Calculated properties

At the r²SCAN+rVV10 level, the (001) monoclinic Bi₂₉In₃₁O surface (Cm) shows a surface energy per unit area of 0.30 J/m2.

According to r²SCAN+rVV10, orthorhombic GaZnLiSi₃S₃ (Pmc2₁) has an ECS flatness of 2.41, a relative area of the most exposed facet family in the Wulff construction of 57 % and a mean specific surface energy of the Wulff polyhedron of 0.67 J/m2.

At the r2SCAN meta-GGA level, monoclinic DyLiO₂ (P2₁/c) shows a bulk modulus B of 116 GPa.

At the r2SCAN meta-GGA level, the (111) orthorhombic Sn₃Ag₂PtNa₃ surface (Pnma) shows a surface energy per unit area of 0.58 J/m2.